DFT results

ωB97M-V//PBE0-D3(BJ) predicts that the gas-phase reaction WO2Br2 + NH3 → WO2Br(NH2) + HBr (remark: not checked against measurements; the barrier from the reactants' complex may be much higher) has a single-step enthalpy barrier at 298 K from separated reactants of 66.6 kJ/mol, an apparent Gibbs free energy barrier of the single step at 298 K and 1 bar, relative to infinitely separated reactants of 109 kJ/mol, an apparent Gibbs free energy barrier of the single step at 500 K and 1 bar, relative to infinitely separated reactants of 138 kJ/mol and an apparent Gibbs free energy barrier of the single step at 700 K and 1 bar, relative to infinitely separated reactants of 168 kJ/mol.
ωB97M-V//ωB97X-D3(BJ) gives the gas-phase ligand exchange WOCl4 + SiH2Cl2 → WH(O)Cl3 + SiHCl3 (remark: not checked against measurements) an activation enthalpy at 298 K relative to the separated reactants on the singlet surface of 71.8 kJ/mol.
ωB97M-V//PBE0-D3(BJ) predicts that the gas-phase reaction Ti(OMe)4 + HF → TiF(OMe)3 + MeOH (remark: not checked against measurements; the reactants first form a complex; the barrier from the reactants' complex may be much higher) has a single-step enthalpy barrier at 298 K from separated reactants of -29.4 kJ/mol, an apparent Gibbs free energy barrier of the single step at 298 K and 1 bar, relative to infinitely separated reactants of 18 kJ/mol, an apparent Gibbs free energy barrier of the single step at 500 K and 1 bar, relative to infinitely separated reactants of 48 kJ/mol and an apparent Gibbs free energy barrier of the single step at 700 K and 1 bar, relative to infinitely separated reactants of 77 kJ/mol.
PW6B95-D3(BJ)//ωB97X-D3(BJ) predicts that Zn(CH₃)₂ + HI → Zn(CH₃)I + CH₄ (gas-phase protonolysis) (remark: the same calculation in ωB97M-V missed its lab check on activation energies) has an activation enthalpy at 298 K relative to the separated reactants on the singlet surface of 25.9 kJ/mol.